r2SCAN+rVV10 predicts that the band of the rock of CH3 bonded to C (mixed with the skeletal bend at C bonded to three C and O; skeletal bend at Hf bonded to two Cl and three O; the 5th highest in wavenumber of 5 such; one mode per cell) at the reacting site after the step O-HfCl3* + tBuOH → O-HfCl2(OtBu)* + HCl (earlier: HfCl4 binds at O-H and loses Cl as HCl) on SiO2(101) (α-cristobalite, 4.9 single silanols/nm²) (1.6 nm² surface cell) (remark: not checked against measurements; the product may have lower forms) has a surface-normal component of the infrared intensity per cell of 2.0 km/mol.